First-principles data

| compound | system | functional | d(Rh–O) at the transition state for the bond being cleaved [Å] | abs(ν_imag) at the TS, rigid slab [cm^-1] | q_Bader(ads) at the TS [e] | change in forward activation energy on including zero-point energy [eV] |
|---|---|---|---|---|---|---|
| reaction Rh(acac)(cod)* → Rh(cod)* + acac* on Rh(211) precovered with 11.2 B per nm² | 1.78 nm² cell, acac: acetylacetonate, cod: 1,5-cyclooctadiene | rev-vdW-DF2 | 2.47 | 25 | -0.79 | -0.03 |